formula; symmetry; case; method; remark; result; measured
ordered Cd₀.₇₅Hg₀.₂₅S; No. 1; -; HSE12; -; "calculated largest E_g near the Fermi energy 1.994 eV; calculated E_LUMO − E_HOMO 1.994 eV"; -
ferroelectric LiTaO3; R3c; Se substituting for O, 1 in 24; hybrid DFT (HSE06); -; "calculated largest E_g near the Fermi energy 3.061 eV; calculated E_LUMO − E_HOMO 3.061 eV"; undoped LiTaO3 (R3c): band gap 4.8 eV
Sb3O4Cl; P2/c; neutral H interstitial, 32-atom cell; hybrid DFT (HSE06); doubtful: a missing or small moment may come from starting with too little spin, or none; "calculated largest E_g near the Fermi energy 2.347 eV; calculated E_LUMO − E_HOMO 0.000 eV"; -
AlGa₄In₃N₈; No. 160; substitutional Hg impurity at the In site (Hg(In)) (site 2 of 3), 1 of 9 replaced; hybrid DFT (HSE06); doubtful; "calculated largest E_g near the Fermi energy 1.024 eV; net spin magnetization integrated over the cell 0.000 μ_B; largest on-site spin moment 0.000 μ_B"; -
stannite Cu₂SiTe₄Zn; -; -; B1WC; -; "calculated largest E_g near the Fermi energy 1.101 eV; calculated E_LUMO − E_HOMO 1.101 eV"; band gap 1.47 eV (stannite, 300 K, direct)
Al₂FeLa₃O₉; No. 164; neutral La vacancy defect (Vac(La)) (site 2 of 2), 45-atom host supercell; hybrid DFT (HSE06); doubtful; calculated largest E_g near the Fermi energy 2.395 eV; -
S₄TeZr; -; neutral Te-on-Zr antisite (Te(Zr)) in a sheet, 36-atom host supercell; hybrid DFT (HSE06); -; "calculated largest E_g near the Fermi energy 1.830 eV; calculated E_LUMO − E_HOMO 1.830 eV"; -
thortveitite-type indium pyrosilicate; -; substitutional Ga impurity at the In site (Ga(In)), 1 of 8 replaced; MS0; -; "calculated largest E_g near the Fermi energy 3.624 eV; calculated E_LUMO − E_HOMO 3.624 eV"; -
Sr₃V₂O₈ (strontium orthovanadate); No. 166; substitutional Al impurity at the vanadium site (Al(V)), 25% Al substitution; DD-r2SCANH; doubtful: the cell's symmetry or starting geometry may have kept it from a lower structure; "calculated largest E_g near the Fermi energy 3.423 eV; calculated E_LUMO − E_HOMO 1.803 eV; largest on-site spin moment 0.527 μ_B"; undoped Sr3V2O8 (rhombohedral, R-3m): optical gap 3.85 eV (fundamental absorption boundary, optical absorption)
As₂BaHfO₈; No. 147; -; HSE12; -; "calculated largest E_g near the Fermi energy 6.565 eV; calculated E_LUMO − E_HOMO 6.565 eV"; -
TlGeF2Br; P-1; neutral Br vacancy, 30-atom cell; DFT (LDA); -; "calculated largest E_g near the Fermi energy 2.123 eV; calculated E_LUMO − E_HOMO 0.232 eV"; -
ordered WSe₁.₅Te₀.₅; No. 156; -; DFT (r2SCAN); -; "calculated largest E_g near the Fermi energy 0.619 eV; calculated E_LUMO − E_HOMO 0.619 eV"; -
MgZn2SSe2; I-4m2; neutral Se vacancy, 54-atom cell; hybrid DFT (HSE06); -; "calculated largest E_g near the Fermi energy 2.006 eV; calculated E_LUMO − E_HOMO 2.006 eV"; -
CsMg₂RbSb₂; No. 99; substitutional Bi impurity at the Mg site (Bi(Mg)), 1 of 16 replaced; r2SCAN+D4; -; "calculated largest E_g near the Fermi energy 1.226 eV; calculated E_LUMO − E_HOMO 0.000 eV"; -
SrZrO3; Pnma; Ag substituting for Sr, 1 in 8; PBE0; -; "calculated largest E_g near the Fermi energy 3.817 eV; calculated E_LUMO − E_HOMO 2.170 eV; net spin magnetization integrated over the cell 1 μ_B; largest on-site spin moment 0.380 μ_B"; -
K₃NbSeTe₃; No. 160; neutral Te vacancy defect (Vac(Te)), 32-atom host supercell; evGW@r2SCAN; doubtful; "calculated largest E_g near the Fermi energy 1.364 eV; calculated E_LUMO − E_HOMO 1.364 eV"; -
HfK₂Se₄Sn; No. 10; neutral K vacancy defect (Vac(K)) (site 2 of 2), 32-atom host supercell; hybrid DFT (HSE06); -; "calculated largest E_g near the Fermi energy 0.620 eV; calculated E_LUMO − E_HOMO 0.000 eV"; -
trirutile zinc tantalate; -; substitutional Ag impurity at the Ta site (Ag(Ta)), 1 of 8 replaced; GAM; -; "calculated largest E_g near the Fermi energy 2.316 eV; calculated E_LUMO − E_HOMO 0.000 eV"; undoped ZnTa2O6 (Pbcn): band gap 4.36 eV
Ba₂O₂SeTeZn₂; No. 156; substitutional N impurity at the Se site (N(Se)), 1 of 4 replaced; hybrid DFT (HSE06); -; "calculated largest E_g near the Fermi energy 2.596 eV; calculated E_LUMO − E_HOMO 0.000 eV"; -
chalcopyrite ZGP; -; substitutional Au impurity at the Ge site (Au(Ge)), 1 of 8 replaced; hybrid DFT (HSE06); -; "calculated largest E_g near the Fermi energy 1.155 eV; calculated E_LUMO − E_HOMO 0.000 eV"; undoped ZnGeP2 (I-42d): band gap 2.2 eV
Hf₂N₃Na; No. 164; substitutional O impurity at the N site (O(N)) (3-fold site), 16.7% O substitution; DFT-PBEsol; -; "calculated largest E_g near the Fermi energy 1.012 eV; calculated E_LUMO − E_HOMO 0.000 eV"; -
CaO₃Pd; No. 182; -; hybrid DFT (HSE06); -; "calculated largest E_g near the Fermi energy 3.416 eV; calculated E_LUMO − E_HOMO 3.416 eV"; -
In4AlP2As3; P1; neutral In vacancy (site 2 of 4), 30-atom cell; hybrid DFT (HSE06); doubtful; "calculated largest E_g near the Fermi energy 0.406 eV; net spin magnetization integrated over the cell 1.003 μ_B"; -
ordered PbS₀.₆₂₅Se₀.₃₇₅; No. 10; -; mTASK; -; "calculated largest E_g near the Fermi energy 1.534 eV; calculated E_LUMO − E_HOMO 1.534 eV"; -
CuIO₆Sr; No. 149; neutral H interstitial (Hᵢ), 27-atom host supercell; DFT (r2SCAN); doubtful: two programs disagree under PBEsol; "calculated largest E_g near the Fermi energy 0.731 eV; calculated E_LUMO − E_HOMO 0.323 eV"; -
Al₈As₅PSb₂; No. 6; neutral Al vacancy defect (Vac(Al)) (site 6 of 8), 64-atom host supercell; optB88-vdW; -; "calculated largest E_g near the Fermi energy 0.922 eV; calculated E_LUMO − E_HOMO 0.000 eV"; -
AcIO₂Sr; No. 107; substitutional Te impurity at the I site (Te(I)), 1 of 5 replaced; DD-r2SCANH; -; "calculated largest E_g near the Fermi energy 2.994 eV; calculated E_LUMO − E_HOMO 1.845 eV; net spin magnetization integrated over the cell 1 μ_B; largest on-site spin moment 0.562 μ_B"; -
BaIn₂Te₄; No. 125; neutral In vacancy defect (Vac(In)) (site 1 of 2), 28-atom host supercell; DD-r2SCANH; -; "calculated largest E_g near the Fermi energy 0.577 eV; calculated E_LUMO − E_HOMO 0.278 eV; net spin magnetization integrated over the cell 1 μ_B; largest on-site spin moment 0.218 μ_B"; -
MgCdSTe; P3m1; neutral O interstitial, 36-atom cell; DFT-PBEsol; -; "calculated largest E_g near the Fermi energy 0.685 eV; calculated E_LUMO − E_HOMO 0.685 eV"; -
Bi₂MgO₄; No. 12; substitutional As impurity at the O site (As(O)) (next to 1 Bi and 2 Mg), 1 of 16 replaced; hybrid DFT (HSE06); -; "calculated largest E_g near the Fermi energy 0.701 eV; calculated E_LUMO − E_HOMO 0.701 eV; net spin magnetization integrated over the cell 1 μ_B; largest on-site spin moment 0.511 μ_B"; -
La₃O₉Sc₂Y; No. 8; substitutional N impurity at the O site (N(O)) (site 3 of 9), 1 of 27 replaced; DSH; doubtful; calculated largest E_g near the Fermi energy 3.942 eV; -
CdMgO₃Zn; No. 186; neutral O vacancy defect (Vac(O)) (next to 1 Mg and 3 Zn), 48-atom host supercell; r2SCAN+D3(BJ); -; "calculated largest E_g near the Fermi energy 0.236 eV; calculated E_LUMO − E_HOMO 0.236 eV"; -